Simulation summary

| Formula | Symmetry | Method | Remark | Result |
|---|---|---|---|---|
| InGeF3 | No. 4 | r2SCAN+rVV10 shifted to the HSE06 gap | - | n_∞ 1.99; electronic dielectric constant 3.95; n(589 nm) 2.10; optical anisotropy Δn in the long-wavelength limit 0.255; double refraction for 589 nm light 0.356; ν_d 11 |
| CuAuSb3 | No. 188 | DFT (r2SCAN) | metallic, and in good metals electrons carry most of the heat | K/μ 3.73; longitudinal speed of sound 3.31 km s⁻¹; transverse sound velocity 1.47 km s⁻¹; mean acoustic wave velocity 1.66 km s⁻¹; Debye temperature θ_D 175 K; κ_min 0.44 W/(m K) |
| ZrFe2B2 | No. 139 | DFT (r2SCAN) | - | ε_2^inter(0.5 eV) 50; ε_2^inter(0.75 eV) 51; ε_2^inter(1 eV) 44; ε_2^inter(1.25 eV) 35; ε_2^inter(1.5 eV) 27; ε_2^inter(2 eV) 19 |
| Fe2GeP | No. 14 | DFT (r2SCAN) | - | shear modulus 98.5 GPa; Young's modulus 241 GPa; Poisson coefficient 0.22; D_calc 7.17 g cm⁻³; B 144 GPa; Ranganathan–Ostoja-Starzewski anisotropy index 0.21 |